Computed values

When the S(I) defect (site 2 of 8) in 8H polytype of CdI2 (P3m1, No. 156) (substituted fraction x = 1/24) is calculated with r²SCAN+D3(BJ), the unit cell dimension a is 4.249 Å, the unit-cell parameter c is 27.55 Å, the ⟨d⟩ from the doped site to its 3 NNs is 2.627 Å and the relative change in mean atomic volume is -0.827 %.
We ran r²SCAN+D3(BJ) on In6Se7S (R3m) (far pair) and found that its unit cell dimension a is 7.943 Å, its unit-cell parameter c is 38.20 Å and its d_min(S–S) is 6.471 Å.
We ran DFT-r2SCAN on Sc4RhNi2 (R-3m) and found that its unit cell dimension a is 4.450 Å, its unit-cell parameter c is 21.79 Å, its volumetric mass density is 5.335 g/cm³, its avg. NN distance r_NN is 2.713 Å and its closest atom–atom distance is 2.680 Å.
When Re substituting for Ta in KTaO3 (Pm-3m) (1 in 7) is calculated with DFT-r2SCAN, the unit cell dimension a is 3.986 Å, the ⟨d⟩ from the doped site to its 6 NNs is 1.970 Å and the relative change in mean atomic volume is -0.738 %.
We ran DFT-r2SCAN on the Co(Ir) defect in cubic CaIrP (calcium iridium phosphide) (P2_13, No. 198) (substituted fraction x = 1/8) and found that its unit cell dimension a is 6.153 Å, its ⟨d⟩ from the doped site to its 3 NNs is 2.116 Å and its relative change in mean atomic volume is -1.451 %.
When the N(O) defect in hexagonal Cs3AuO (cesium gold oxide) (P6_3/mmc, No. 194) (substituted fraction x = 1/6) is calculated with DFT-r2SCAN, the unit cell dimension a is 7.896 Å, the unit-cell parameter c is 7.097 Å, the ⟨d⟩ from the doped site to its 6 NNs is 2.918 Å and the relative change in mean atomic volume is 0.884 %.
We ran DFT-r2SCAN on trigonal SnSi3C2Ge2 (P3m1, No. 156) and found that its unit cell dimension a is 3.606 Å and its unit-cell parameter c is 24.07 Å.
We ran DFT-r2SCAN on monoclinic CaMg8Cu4 intermetallic (C2/m, No. 12) and found that its unit cell dimension a is 10.94 Å, its lattice parameter b is 9.535 Å and its unit-cell parameter c is 5.355 Å.